Calculated properties

cubic TiNbVSn (space group F-43m, cubic)
functional: HSE06 hybrid DFT
calculated energy gap: 0.00 eV

trigonal LaTiVO6 (space group P3, trigonal)
functional: HSE06 hybrid DFT
calculated energy gap: 4.13 eV

tetragonal Sr2CuRhO6 (space group I4/m, tetragonal)
functional: HSE06 hybrid DFT
calculated energy gap: 0.00 eV

trigonal BaAgCuF6 (space group P312, trigonal)
functional: HSE06 hybrid DFT
calculated energy gap: 1.42 eV